{"compound": "rock-salt barium monoxide", "method": "PBE0", "calculated energy band gap [eV]": 4.03, "measured": "band gap 4.0 eV (rocksalt)"}
{"compound": "calcium orthogermanate", "space_group": "I4/mmm", "system": "pressure: 16 GPa", "method": "DFT-r2SCAN", "calculated energy band gap [eV]": 4.88}
{"compound": "MnCo3", "space_group": "P63/mmc", "system": "-2% biaxial strain in the (0001) plane", "method": "BEEF-vdW", "calculated energy band gap [eV]": 0.00}
{"compound": "Heusler TiCo2Al", "space_group": "Fm-3m", "system": "+2% uniaxial strain along [001]", "method": "PBEsol+DMFT", "calculated energy band gap [eV]": 0.00}
{"compound": "V₂CrFe", "space_group": "Fm3̄m", "system": "lattice parameters set to V₂MoFe values", "method": "BLYP", "calculated energy band gap [eV]": 0.00}
{"compound": "PtSbSe", "space_group": "Pmn21", "method": "WC", "calculated energy band gap [eV]": 0.00}
{"compound": "TiSTe", "space_group": "P3m1", "system": "+3.6% biaxial strain in the (0001) plane, other dimensions held", "method": "DFT-r2SCAN", "remark": "doubtful: the gap is so narrow that the bands may be crossed or inverted", "calculated energy band gap [eV]": 0.04}
{"compound": "MgY2Ni4Si3", "space_group": "P-4m2", "system": "+1% biaxial strain in the (110) plane", "method": "DFT-HSE06", "calculated energy band gap [eV]": 0.00}
{"compound": "Cd2Zn3STe4", "space_group": "R3m", "system": "+2.25% shear strain between [1-100] and [11-20]", "method": "DFT-HSE06", "calculated energy band gap [eV]": 1.03}
{"compound": "R-13", "space_group": "Cmc2₁", "system": "pressure: 3 GPa", "method": "r²SCAN+rVV10", "calculated energy band gap [eV]": 7.16}
{"compound": "InAl₂Ga₂Sb₅", "space_group": "Cc", "method": "DFT-HSE06", "calculated energy band gap [eV]": 1.13}
{"compound": "aluminum tetraoxycarbide", "space_group": "Cmc2₁", "system": "under uniaxial strain of +1% in the [100] direction", "method": "DFT-PBEsol", "calculated energy band gap [eV]": 3.74}
{"compound": "Pb₂Zn₅S₄Se₃", "space_group": "R3m", "method": "DFT-HSE06", "calculated energy band gap [eV]": 1.03}
{"compound": "HfPdAuAl", "space_group": "F4̄3m", "method": "DFT-r2SCAN", "calculated energy band gap [eV]": 0.00}
{"compound": "BaYLiSe₃", "space_group": "Cmcm", "method": "DFT-HSE06", "calculated energy band gap [eV]": 2.34}
{"compound": "PdCo₂PtIn₂", "space_group": "P3m1", "method": "r²SCAN+rVV10", "calculated energy band gap [eV]": 0.00}